Simulation summary

When a-In-Si-Zn-O with an In:Si:Zn atomic ratio of 3:1:2 is calculated with r²SCAN (remark: a learned potential made the glass; not checked against measurements), the fraction of In with CN = 4 is 1 %, the fraction of In with CN = 5 is 43 %, the fraction of In with CN = 6 is 54 % and the fraction of In with CN = 7 is 2 %.

We ran r²SCAN on amorphous indium gallium oxide with In:Ga = 1:5 (remark: a learned potential made the glass) and found that its fraction of In with CN = 4 is 3 %, its fraction of In with CN = 5 is 39 % and its fraction of In with CN = 6 is 58 %.

We ran r²SCAN on amorphous In-Ga-Zn oxide (In:Ga:Zn = 1:1:4) (remark: a learned potential made the glass) and found that its fraction of In with CN = 4 is 4 %, its fraction of In with CN = 5 is 58 % and its fraction of In with CN = 6 is 38 %.

When amorphous indium tin oxide with In:Sn = 9:1 is calculated with r²SCAN (remark: a learned potential made the glass; not checked against measurements), the fraction of In with CN = 4 is 3 %, the fraction of In with CN = 5 is 31 %, the fraction of In with CN = 6 is 64 % and the fraction of In with CN = 7 is 3 %.